NbWS2Se2 in P-6m2, V_Se× defect, relative to the pure elements, supercell of 24 atoms by optB88-vdW (remark: doubtful: it includes the strain energy of another functional's geometry) -> formation enthalpy 1.93 eV
PtCuAl3 in P3m1, neutral Cu-on-Al antisite (next to 6 Al, 3 Cu and 2 Pt), 30-atom cell, from the pure elements by PBEsol -> formation enthalpy 0.47 eV
Mo5As4 in I4/m, neutral Mo vacancy (12-fold site), 27-atom cell, Mo-rich by LDA (remark: doubtful: it includes the strain energy of another functional's geometry) -> formation enthalpy 2.64 eV
intermetallic LiHf2Rh4In in R-3m, Hf_Li× defect, relative to the pure elements, supercell of 32 atoms by PET-OMAD-S (machine-learned potential) -> formation enthalpy -0.73 eV
Au3Cu3Sn2 in Amm2, neutral Au-on-Cu antisite (11-fold site), 32-atom cell, from the pure elements by r²SCAN (remark: doubtful: it includes the strain energy of another functional's geometry) -> formation enthalpy 0.19 eV
InGaAlAs3 in Pmm2, neutral In vacancy (site 1 of 2), 24-atom cell, from the pure elements by PBEsol (remark: doubtful: it includes the strain energy of another functional's geometry) -> formation enthalpy 2.95 eV
LuScTa2O8 (lutetium scandium tantalum oxide) in P2, Lu_Ta× defect (site 1 of 2), relative to the pure elements, supercell of 24 atoms by MACE-MPA-0 (machine-learned potential) -> formation enthalpy 3.17 eV
ordered Si0.125Ge0.875 in P3m1, Si_Ge× defect (site 3 of 7), Si-rich limit, 72-atom supercell by PBEsol -> formation enthalpy 0.03 eV
ordered Ta1.5Nb0.5O5 in Pm, V_O× defect (site 8 of 10), relative to the pure elements, supercell of 28 atoms by r2SCAN+rVV10 (remark: doubtful: it includes the strain energy of another functional's geometry) -> formation enthalpy 6.41 eV
Ti2CN in R-3m, H_i× defect, relative to the pure elements, supercell of 28 atoms by PBEsol -> formation enthalpy 1.44 eV
TaNbCN in R3m, neutral N vacancy, 28-atom cell, from the pure elements by PET-OMat-S (machine-learned potential) -> formation enthalpy 1.36 eV
Zr3Si3N8 in R3, neutral O interstitial, 28-atom cell, from the pure elements by PBE (remark: doubtful: it includes the strain energy of another functional's geometry) -> formation enthalpy -1.23 eV
Hf2TiVO8 (hafnium titanium vanadium oxide) in Pm, Vac_O× defect (site 1 of 8), relative to the pure elements, supercell of 24 atoms by PBEsol -> formation enthalpy 5.67 eV
ordered Cd0.25Zn0.75O in P3m1, V_O× defect (site 3 of 4), relative to the pure elements, supercell of 32 atoms by PBE (remark: doubtful: it includes the strain energy of another functional's geometry) -> formation enthalpy 1.14 eV
ordered PtS0.5Se1.5 in P3m1, V_Se× defect (site 1 of 3), relative to the pure elements, supercell of 24 atoms by PET-OMAD-S (machine-learned potential) (remark: doubtful: it includes the strain energy of another functional's geometry) -> formation enthalpy 2.04 eV
Hf4C3N in Pm-3m, neutral N vacancy, 32-atom cell, from the pure elements by PBEsol -> formation enthalpy 4.15 eV
tungsten trisulfide in P4/ncc, V_W× defect, W-rich limit, 32-atom supercell by SevenNet-0 (machine-learned potential) (remark: doubtful: it relaxed to a cell whose proportions differ from the given one's by over 8%) -> formation enthalpy 2.09 eV
Na2NiO2 (sodium nickel oxide) in Immm, Na_Ni× defect, relative to the pure elements, supercell of 35 atoms by AM05 (remark: doubtful: it includes the strain energy of another functional's geometry) -> formation enthalpy 0.16 eV
W2MoS4Se2 in Cm, V_Se× defect (next to 1 Mo and 2 W), relative to the pure elements, supercell of 27 atoms by LDA (remark: doubtful: it includes the strain energy of another functional's geometry) -> formation enthalpy 2.93 eV
ScAl3O6 in R3, neutral O vacancy (site 2 of 2), 40-atom cell, from the pure elements by PBE -> formation enthalpy 6.53 eV
2H delafossite copper aluminum oxide, F_i× defect, relative to the pure elements, supercell of 32 atoms by SevenNet-l3i5+D3(BJ) (machine-learned potential) -> formation enthalpy -0.95 eV
manganese selenide in R-3m, Mn_Se× defect, Se-rich limit, 28-atom supercell by PBE (remark: doubtful) -> formation enthalpy 3.85 eV
BAl3P2As2 in P3m1, V_P× defect (next to 4 Al), relative to the pure elements, supercell of 32 atoms by PBEsol -> formation enthalpy 3.73 eV
willemite-II silicon nitride, V_Si× defect, N-rich limit, 28-atom supercell by PBEsol -> formation enthalpy 8.08 eV